According to r²SCAN, Ca2V2Ta2O9 (P-3c1) has a magnetic moment of 0.00 μB/atom.
At the RPBE level, a sheet of CrGaS2Br2 shows a magnetic moment of 0.50 μB/atom.
According to HSE, an isolated sheet of CdNi2Br6 has a magnetic moment of 0.44 μB/atom.
At the GGA-PBE level, TaWCo6 (P-6m2) (biaxially strained by +2% in the (10-10) plane, cell otherwise fixed) shows a magnetic moment of 0.30 μB/atom.
At the GGA-PBEsol level, W2CoAl5 (P4/mmm) (uniaxially strained by +1.5% along [100]) shows a magnetic moment of 0.20 μB/atom.
At the GGA-PBE level, Be15Nb6Mn8 (Fm-3m) shows a magnetic moment of 0.50 μB/atom.
At the PBE+U level, Gd3Au3As4 (I-43d) shows a magnetic moment of 0.00 μB/atom.
According to LDA, TlMnO3 (R3c) has a magnetic moment of 0.71 μB/atom.
At the rSCAN level, CrTiHfN3 (Imm2) (+1% biaxial strain in the (001) plane) shows a magnetic moment of 0.36 μB/atom.
At the GGA-PBE level, MnCoNi2 (Pmmm) (ε = -4.5% along [001], all other strain components zero) shows a magnetic moment of 0.00 μB/atom.
According to GGA-PBE, CeAu4Si2 (Cmmm) has a magnetic moment of 0.10 μB/atom.
According to PBE+D3, CdSn3Cu2O6 (P4mm) has a magnetic moment of 0.04 μB/atom.